Simulation summary

ordered Na0.5Li0.5MgVO4 (No. 38) was studied in PW91 (remark: doubtful: it includes the strain energy of another functional's geometry), where its mixing energy relative to LiMgVO4 and NaMgVO4 in the Cmcm structure equals 14.17 meV/atom.